Simulation summary

r2SCAN meta-GGA predicts that trigonal Ti3VGa2N2 (P3m1) has a B0 of 170 GPa.
r2SCAN meta-GGA gives tetragonal Ta3W6Mo (P4/mmm) a ⟨γ⟩_Wulff of 3.415 J/m^2, a flatness of the Wulff construction of 1.03, an elongation ratio of the Wulff shape of 1, a sphericity of the Wulff shape of 0.95 and a 5 nm particle formation energy of 0.321 eV per atom.
r2SCAN meta-GGA gives monoclinic CoIr2Te6 (C2/m) a B0 of 81 GPa.
r²SCAN+rVV10 predicts that rhombohedral CuInSn3S8 (R3m) has an average volume per atom of 22 Å³/atom.
DFT (PBEsol) gives a (211) slab of tetragonal CaPt4Ga2 (P42/mnm) a specific surface energy of 1.4 J/m^2.
r²SCAN+rVV10 gives orthorhombic HfSnO4 (Cmmm) a STH level depth of 1.35 eV and a hole self-trapping energy of 0.28 eV.
DFT-LDA predicts that orthorhombic Hf2Pd2Au (Cmcm) has a mass per unit volume of 14.92 g/cc, a decomposition energy (negative if stable) of 35 meV per atom and a density of states at the Fermi level of 0.53 per eV per atom.
r²SCAN+rVV10 gives CaLaN4 (C2) an average volume per atom of 14 Å³/atom.